According to r2SCAN meta-GGA, V6CoSb [Pm-3] has a mass density of 7.36 g cm⁻³, an E_compound − E_competing phases of 114 meV atom⁻¹, an atomization energy per atom of 4.52 eV per atom and a DOS at the Fermi level of 1.27 per eV per atom. At the r2SCAN+U level, Mo7O(P2O7)6 [P1] shows a mass density of 3.34 g cm⁻³ and an E_compound − E_competing phases of 39 meV atom⁻¹. At the r2SCAN+rVV10 level, tetragonal BiOBr [P4/nmm] shows a mass density of 8.08 g cm⁻³, an E_compound − E_competing phases of -90 meV atom⁻¹ and an atomization energy per atom of 3.59 eV per atom. Measurements on it find a density of 8.082 g/cm³ (tetragonal, E0_1 type). At the r2SCAN meta-GGA level, Y6Al2As7 [R-3] shows a mass density of 5.16 g cm⁻³, an E_compound − E_competing phases of 88 meV atom⁻¹, an atomization energy per atom of 4.91 eV per atom and a DOS at the Fermi level of 0.16 per eV per atom. According to r2SCAN+D4, Zr2TiTe2 [I4/mmm] has a mass density of 6.43 g cm⁻³, an E_compound − E_competing phases of 44 meV atom⁻¹ and a DOS at the Fermi level of 0.47 per eV per atom. According to r2SCAN+rVV10, CsCoO2 [P212121] has a mass density of 5.31 g cm⁻³, an E_compound − E_competing phases of 20 meV atom⁻¹ and an atomization energy per atom of 4.34 eV per atom. At the DFT (PBE) level, KO [Cmce] shows a mass density of 2.32 g cm⁻³, an E_compound − E_competing phases of -76 meV atom⁻¹ and an atomization energy per atom of 3.04 eV per atom. Measurements on it find a density of 2.4 g/cm³. According to r2SCAN meta-GGA, Zr2Rh [I4/mcm] has a mass density of 7.95 g cm⁻³, an E_compound − E_competing phases of 7 meV atom⁻¹, an atomization energy per atom of 6.19 eV per atom and a DOS at the Fermi level of 1.35 per eV per atom. At the r2SCAN meta-GGA level, CdSbO2Cl [P21/c] shows a mass density of 5.43 g cm⁻³, an E_compound − E_competing phases of -6 meV atom⁻¹ and an atomization energy per atom of 3.51 eV per atom. According to r2SCAN meta-GGA, Fe3Ni4As4 [P-43m] has a mass density of 7.01 g cm⁻³, an E_compound − E_competing phases of 71 meV atom⁻¹, an atomization energy per atom of 4.16 eV per atom and a DOS at the Fermi level of 0.20 per eV per atom. According to r2SCAN+rVV10, SrMn2N2 [P-3m1] has a mass density of 5.48 g cm⁻³, an E_compound − E_competing phases of 54 meV atom⁻¹ and an atomization energy per atom of 4.40 eV per atom. At the r2SCAN meta-GGA level, TaP [I41md] shows a mass density of 11.19 g cm⁻³, an E_compound − E_competing phases of -189 meV atom⁻¹, an atomization energy per atom of 6.70 eV per atom and a DOS at the Fermi level of 0.04 per eV per atom. Experimentally, it has a density of 10.9 g/cm³ (NbAs type). According to r2SCAN+U, CaMoF6 [P-1] has a mass density of 3.03 g cm⁻³ and an E_compound − E_competing phases of -33 meV atom⁻¹. According to r2SCAN+rVV10, K2V(BO3)2 [R-3m] has a mass density of 3.28 g cm⁻³, an E_compound − E_competing phases of 38 meV atom⁻¹ and an atomization energy per atom of 5.86 eV per atom. At the r2SCAN meta-GGA level, CsRb2LiW2O8 [P-3m1] shows a mass density of 5.24 g cm⁻³ and an atomization energy per atom of 5.37 eV per atom. At the DFT (PBE) level, Ca(OH)2 [P-3m1] shows a mass density of 2.16 g cm⁻³, an E_compound − E_competing phases of -39 meV atom⁻¹ and an atomization energy per atom of 4.42 eV per atom. In experiments on it, the density is 2.23 g/cm³ (298 K) and the cohesive energy is 2097.9 kJ/mol (298 K, enthalpy of atomisation at 298.15 K).